DFT results

zabuyelite (Li2CO3) (C2/c, no. 15), (100) in-plane biaxial strain of -1.5% by DFT-PBE => longest distance from Li to its first shell of neighbours 2.025 Å, strain normal to the (100) plane 1.022 %
LuAuCl4 (C2/m, no. 12) by PBE+D3(BJ) => mean distance from the Lu site to its 6 nearest neighbours 2.611 Å
cubic AgRb2SbCl6 by PBE0@PBE => computed band gap 2.93 eV
HfZr3TiN5 (Cm) by DFT-r2SCAN => volume 11.5 Å³/atom